Crystal & Symmetry & Case & Method & Remark & Result \\
\hline
amorphous In-Zn mixed oxide with a molar In-to-Zn ratio of 5:1 & - & Zn atom (bonded to 4 O; 2.60 Å from the defect) at an O vacancy (charge 0; the missing O was bonded to 1 In and 2 Zn; nearest metals In at 1.7 Å, Zn at 1.7 Å, Zn at 2.6 Å, In at 3.5 Å and In at 3.6 Å) & HSE06 on r²SCAN geometries & such values missed their lab check; a learned potential made the glass & zinc-67 quadrupolar coupling C_Q -27.2 MHz \\
a free-standing (001) film of 12 cation layers cut from polar orthorhombic (Pca21) ZrO2 & - & polar axis c, with 1 × (OH⁻ added on the positive face and H⁺ added on the negative face) per 27 Å² cell & r²SCAN+rVV10 & not checked against measurements & surface stress f$_{xx}$ (x along the 5.06 Å cell edge, tensile > 0) 2.37 N/m; diagonal component of the surface stress tensor perpendicular to the 5.06 Å lattice vector (tension taken as positive) -0.06 N/m; absolute value of the shear surface stress τ$_{xy}$ with x parallel to the 5.06 Å lattice vector 2.35 N/m \\
gas-phase reaction Ta(NtBu)Et3 → Ta(NtBu)HEt2 + C2H4 & - & - & transition-state theory on r²SCAN-D4//PBE0-D3(BJ) & not checked against measurements; the saddle lies below the separated products & lg(k∞/s⁻¹) at T = 200 °C -1.0; lg(k∞/s⁻¹) at T = 300 °C 1.4; lg(k∞/s⁻¹) at T = 400 °C 3.1 \\
InPdSr & Pnma, no. 62 & r2SCAN-relaxed structure, b < a < c & r²SCAN + spin-orbit coupling & - & Sharvin conductance per unit area through the (001) plane 0.265 ×10¹⁵ S/m²; Sharvin conductance per unit area through the (100) plane 0.306 ×10¹⁵ S/m²; Sharvin conductance per unit area through the (010) plane 0.503 ×10¹⁵ S/m²; Sharvin conductance per unit area through the (110) plane 0.486 ×10¹⁵ S/m²; Sharvin conductance per unit area through the (101) plane 0.299 ×10¹⁵ S/m²; Sharvin conductance per unit area through the (011) plane 0.464 ×10¹⁵ S/m² \\